Computed values

Crystal, Case, Functional, Remark, avg. bond length (stretching bonds) [Å], "k∥ (Cartesian, interatomic, along the bond) [eV/Å²]"
α-cristobalite SiO₂(101) surface with 4.9 single silanol groups per nm², "band of the antisymmetric C-H stretch of CH3 bonded to N (the lower in wavenumber of 2 such; 6 modes per cell) at the reacting site after the step O-Mo(NMe2)3* → O-MoH(NMe2)2* + MeN=CH2 (earlier: Mo(NMe2)4 binds at O-H and loses NMe2 as HNMe2), cell area 1.6 nm²", r2SCAN+rVV10, the product may have lower forms, 1.096, 29.0